DFT results

| crystal | case | method | remark | result |
|---|---|---|---|---|
| W at the symmetric Σ17 [001] tilt grain boundary with (530) boundary plane in bcc Mo | Γ = 1/0.87 atoms/nm² | RPBE | the same calculation in r2SCAN missed its lab check | segregation energy at the most stable site, relative to a substitutional site in bulk Mo (negative = favorable segregation) 0.03 eV |
| Co at the Mo(001)/TiN(001) coincidence interface | solute on an Mo site, 3.1 Å from the interface, 0.79 nm²/solute, 8:9 matched surface cells, rotated 45°, TiN strained by -0.7%/-0.7% | r2SCAN meta-GGA | not checked against measurements; an idealized interface, with no sites tried inside the TiN | E_seg relative to a substitutional site in bulk Mo (negative if bound) -0.62 eV |